According to HSE, a pair made of a substitutional S atom and a substitutional Ge atom in c-Si (charge +1, spin 1/2, about C3v symmetry, nucleus: Si with 4 Si at 2.35 to 2.36 Å, 3.65 Å from the atom with the most spin, mean of 3 alike) has a Voronoi atomic spin population ρ of 0.024 electrons, a Ns↑ − Ns↓ in the atom's PAW sphere of 0.003 electrons, an atomic p spin population ρp (PAW sphere) of 0.003 electrons and an atomic d spin population ρd (PAW sphere) of 0.002 electrons. At the DD-PBE0 on HSE06 geometries level, In replacing Hf in ferroelectric orthorhombic HfO₂ (charge +1, spin 1, about C1 symmetry, nucleus: Hf with 7 O at 2.04 to 2.21 Å, 2.18 Å from the atom with the most spin) (remark: a lower, rearranged state exists; the electron may be partly the host's own) shows a Voronoi atomic spin population ρ of -0.016 electrons. According to DD-PBE0 on HSE06 geometries, Cu replacing Y in cubic Y₂O₃ [Ia3̄] (charge -1, spin 1/2, on the Y site with 6 O at a mean 2.28 Å, about C1 symmetry, nucleus: Y with 6 O at 2.24 to 2.33 Å, 3.57 Å from the atom with the most spin) has a Voronoi atomic spin population ρ of 0.001 electrons. At the HSE level, a pair made of Si replacing Zr and Cl replacing O in m-ZrO₂ (charge 0, spin 1/2, on the O site with 3 Zr at a mean 2.09 Å, about C1 symmetry, nucleus: Zr with 7 O at 2.05 to 2.32 Å, 5.65 Å from the atom with the most spin) (remark: this charge is never the stable one) shows a Voronoi atomic spin population ρ of 0.007 electrons, a Ns↑ − Ns↓ in the atom's PAW sphere of 0.002 electrons and an atomic d spin population ρd (PAW sphere) of 0.005 electrons.